DFT results

clean Mo(110), tricarbonyl(trimethylenemethane)ruthenium adsorbed on a full inhibitor layer of aniline (bound by aniline → C6H6N* + ½ H2; 2.6 per nm²), less one molecule per cell,, supercell area of 1.54 nm² by r2SCAN+rVV10 (remark: the adsorbed molecule has taken so much charge that it has all but reacted) -> shortest distance from the molecule's C to the surface's Mo 2.13 Å, height of the precursor's Ru above the undisturbed layer's top heavy atom 0.1 Å, net Bader charge of the adsorbed molecule -3.12 e